Calculated properties

According to r2SCAN meta-GGA, an O atom (bonded to 3 In and 1 Zn; 2.75 Å from the defect) at an O vacancy holding two H (charge 0; as two H on metals; the missing O was bonded to 3 In and 1 Zn; nearest metals In at 2.0 Å, In at 2.5 Å, Zn at 2.5 Å, In at 2.7 Å and In at 2.8 Å) in amorphous oxide with a metal composition of In:Ga:Zn = 5:1:3 (remark: such values missed their lab check; a learned potential made the glass; includes a lasting rearrangement of the glass) has a quadrupole coupling C_Q of ¹⁷O of 3.04 MHz and a field-gradient asymmetry η of 0.17.
At the HSE06 on r2SCAN geometries level, an O atom (bonded to 2 In and 1 Zn; 3.17 Å from the defect) at interstitial H (charge +1; as a hydroxyl; nearest metals Zn at 2.5 Å, In at 2.6 Å, Ga at 2.9 Å, Zn at 2.9 Å and Zn at 3.1 Å) in InGaZnO4 quenched into the amorphous state at 3 K ps⁻¹ (remark: such values missed their lab check; a learned potential made the glass; includes a lasting rearrangement of the glass) shows a quadrupole coupling C_Q of ¹⁷O of 4.88 MHz.
According to LAK on r2SCAN geometries, an O atom (bonded to 2 In and 1 Ga; 2.98 Å from the defect) at an O vacancy (charge +2; the missing O was bonded to 1 In, 1 Ga and 1 Zn; nearest metals Zn at 2.4 Å, In at 2.5 Å, Ga at 2.8 Å, Zn at 3.1 Å and Zn at 3.3 Å) in amorphous oxide with a metal composition of In:Ga:Zn = 1:3:2 (remark: such values missed their lab check; a learned potential made the glass; the sign means little, as η is near 1) has a quadrupole coupling C_Q of ¹⁷O of -5.41 MHz.
At the r2SCAN meta-GGA level, an O atom (bonded to 1 In and 2 Zn; 2.18 Å from the defect) at an O vacancy (charge +2; the missing O was bonded to 1 In, 1 Ga and 2 Zn; nearest metals Zn at 1.9 Å, In at 2.4 Å, Zn at 2.8 Å, Ga at 2.8 Å and Ga at 3.6 Å) in amorphous oxide with a metal composition of In:Ga:Zn = 2:1:1 (remark: such values missed their lab check; a learned potential made the glass; includes a lasting rearrangement of the glass) shows a quadrupole coupling C_Q of ¹⁷O of 6.08 MHz and a field-gradient asymmetry η of 0.61.
According to r2SCAN meta-GGA, an O atom (neighbours Zn at 1.95 Å (which has 4 O), Zn at 1.96 Å (4 O), Zn at 2.05 Å (4 O), In at 2.23 Å (6 O); 2.9 Å from the defect) at an O vacancy (charge +2; the missing O was bonded to 2 In and 2 Zn; nearest metals In at 2.0 Å, Zn at 2.3 Å, Zn at 2.3 Å, In at 3.0 Å and Zn at 3.4 Å) in amorphous oxide with a metal composition of In:Ga:Zn = 3:1:1 (remark: such values missed their lab check; a learned potential made the glass; includes a lasting rearrangement of the glass) has a quadrupole coupling C_Q of ¹⁷O of -2.80 MHz and a field-gradient asymmetry η of 0.15.
At the LAK on r2SCAN geometries level, an O atom (bonded to 3 In and 1 Ga; 3.46 Å from the defect) at interstitial H (charge +1; as a hydroxyl; nearest metals In at 2.6 Å, In at 2.7 Å, Zn at 2.7 Å, Zn at 2.8 Å and Zn at 3.0 Å) in amorphous oxide with a metal composition of In:Ga:Zn = 2:1:2 (remark: such values missed their lab check; a learned potential made the glass; the sign means little, as η is near 1) shows a quadrupole coupling C_Q of ¹⁷O of 1.81 MHz.
According to r2SCAN with semicore states, an O atom (bonded to 4 In at 2.12 to 2.22 Å) in amorphous In-Ga-Zn oxide (In:Ga:Zn = 3:1:2) (defect-free, quenched sample 7) (remark: such values missed their lab check; a learned potential made the glass) has a quadrupole coupling C_Q of ¹⁷O of -1.98 MHz.
According to LAK on r2SCAN geometries, an O atom (bonded to 4 In; 2.38 Å from the defect) at an O vacancy holding two H (charge 0; as two H on metals; the missing O was bonded to 4 In; nearest metals In at 2.0 Å, In at 2.2 Å, In at 2.3 Å, In at 2.6 Å and In at 3.7 Å) in amorphous In2O3 (remark: such values missed their lab check; a learned potential made the glass) has a quadrupole coupling C_Q of ¹⁷O of -2.88 MHz.